Calculations on chalcopyrite As2GeMg with HSE yield a calculated smallest direct band-gap energy E_g,dir of 1.57 eV.

Calculations on CsF4Mo in P21/c, #14 with HSE yield a calculated smallest direct band-gap energy E_g,dir of 4.04 eV.

Calculations on 4H-Ge with HSE yield a calculated smallest direct band-gap energy E_g,dir of 0.55 eV.

With HSE, we obtain for BiO2Rb in Pbcn, #60 a calculated smallest direct band-gap energy E_g,dir of 3.78 eV.